When cubic Pd$_{2}$Pb$_{2}$O$_{7}$(111) surface (space group No. 227) is calculated with RPBE, the adsorption energy of Cl by RPBE is 0.04 eV.
When tetragonal BiGa$_{2}$Au$_{2}$Pt$_{4}$Mg$_{3}$(001) surface (space group No. 139) is calculated with RPBE, the adsorption energy of Cl by RPBE is -0.37 eV.
When the (001) surface of Mg3Pd6Ga2Sb (space group I4/mmm) is calculated with RPBE, the adsorption energy of Cl by RPBE is -0.01 eV.
When the (130) surface of Ti2AsH (space group Cmcm) (slab: large) is calculated with RPBE, the adsorption energy of Cl by RPBE is -1.76 eV, the adsorption energy of OH by RPBE is -1.30 eV and the adsorption energy of Cl less that of OH by RPBE is -0.46 eV.